DFT results

[GLLB-SC] NaCaWReO8 (I-4): theoretical energy gap at the GLLB-SC level = 5.09 eV
[GLLB-SC] chalcopyrite AgInS2 (I-42d): theoretical energy gap at the GLLB-SC level = 1.45 eV [experiment: band gap 1.87 eV (chalcopyrite, direct)]